Computed values

[r²SCAN] SrZn2P2 (No. 139): hole mass (harmonic mean over directions) = 0.331 m_e
[GGA-PBEsol] Nb2FeNiSn2 (No. 122): hole mass (harmonic mean over directions) = 2.444 m_e, shear modulus (Hill average) = 80.05 GPa, Young's modulus (Hill average) = 207.1 GPa, elastic constant C11 = 301.9 GPa, elastic constant C12 = 98.69 GPa, elastic constant C13 = 98.96 GPa
[r2SCAN+rVV10] HfVO4 (No. 12) (remark: doubtful): hole mass (harmonic mean over directions) = 4.050 m_e
[r²SCAN] In3Ga3Al2P2As6 (No. 5): hole mass (harmonic mean over directions) = 0.169 m_e, energy of mixing from In3AlPAs3 and Ga3AlPAs3 in the Pmm2 structure = 7.964 meV/atom
[r²SCAN] Pb8Cd2SeS5Te4 (No. 8): hole mass (harmonic mean over directions) = 0.326 m_e
[AM05] Cs4Ca2Cl4I3Br (No. 38) (remark: doubtful): hole mass (harmonic mean over directions) = 1.520 m_e
[r²SCAN] Mg2Cd2Se3Te (No. 160): hole mass (harmonic mean over directions) = 0.364 m_e
[r²SCAN] Nb2Ir2GaBi (No. 122) (remark: doubtful): hole mass (harmonic mean over directions) = 0.533 m_e
[HSE] Cs2I3BrF2 (No. 107): hole mass (harmonic mean over directions) = 1.567 m_e, energy of mixing from CsI2F and CsBr2F in the P4/mmm structure = -29.13 meV/atom
[r²SCAN] Hf2SSe3 (No. 10), 2D form, 1 layer: hole mass (harmonic mean over directions) = 0.204 m_e
[GGA-PBEsol] Sr4BiSbO (Cmcm): hole mass (harmonic mean over directions) = 0.219 m_e, energy of mixing from Sr4Bi2O and Sr4Sb2O in the I4/mmm structure = 0.458 meV/atom
[GGA-PBEsol] CsRbAg6S4 (No. 12): hole mass (harmonic mean over directions) = 0.540 m_e, shear modulus (Hill average) = 7.57 GPa, Young's modulus (Hill average) = 18.93 GPa, highest zone-centre vibration of the computed cell = 362.2 cm⁻¹, Poisson's ratio (Hill average) = 0.250, longitudinal speed of sound in a polycrystal = 2.193 km/s